First-principles data

SevenNet-0 (machine-learned potential) predicts that ScTaNb<sub>2</sub>Mn<sub>2</sub> (Imm2, orthorhombic) (-2% equibiaxial strain in (001)) has a mean atomic volume of 16.5 Å3/atom.